First-principles data

Si–N bond-breaking step in the wet etching of SiCN (modeled by the Si(CH3)3-NHSiH3 cluster) by aqueous HF with HCl, 3 further explicit waters, etchant at 1 mol/L, its parts already together, direct path with no adduct by LC-ωPBE-D3(BJ)/SMD//B3LYP-D4 (remark: this method missed its lab check; ωB97M-V's Si-N barriers are far below those from measured etch rates) -> Gibbs energy of activation at 25 °C taken as the largest increase from the reactants or any preceding minimum 40.0 kJ mol⁻¹, log10 of the Eyring rate constant per bond (s⁻¹) at 25 °C and 1 M preassociated etchant 5.8
H-abstraction step Mo((CH3)3CN)2(N(CH3)2)2* → Mo((CH3)3CN)2(CH3NCH2)(N(CH3)2)* + H* on Mo(110) with a CO precoverage of 4.6 per nm², 1.75 nm² cell by r2SCAN+rVV10//rev-vdW-DF2 (remark: the same calculation in rev-vdW-DF2 missed its lab check on clean surfaces' barriers; any barrier to entering the layer is left out) -> E_TS relative to the gas-phase reactant -4.60 eV
hydroxylated monoclinic ZrO2(-111), with 4.5 bridging OH per nm², C atom (in C4H13N2Si; bonded to 3 H and N; one of 4 alike) of the adsorbed product of the step O-H* + SiH(NMe2)3 → O-SiH(NMe2)2* + HNMe2, coverage 0.75 per nm² by HSE06 ΔSCF on r2SCAN+rVV10 geometries (remark: not checked against measurements; the product may have lower forms) -> C 1s core-level shift relative to C bonded to 3 H and N in gas-phase SiH(NMe2)3 -0.27 eV
non-crystalline In–Ga–Zn oxide with [In]:[Ga]:[Zn] = 2:3:1, Zn atom (with a share of the trapped electrons; neighbours O at 1.92, 1.93 and 1.98 Å; nearest metal Ga at 2.32 Å; 4.32 Å from the defect) at interstitial H (charge -1; as a hydroxyl; nearest metals In at 2.6 Å, Ga at 2.8 Å, In at 2.9 Å, Ga at 3.0 Å and In at 3.1 Å) by r2SCAN ΔSCF (remark: not checked against measurements; a learned potential made the glass; metals trap two of the electrons, and in HSE06 such forms are almost never as stable as charge +1; includes a lasting rearrangement of the glass; without the cell's charged background, about 0.2 eV higher per unit of positive charge) -> Zn 2p core-level binding energy shift relative to the Zn average in the defect-free film -0.64 eV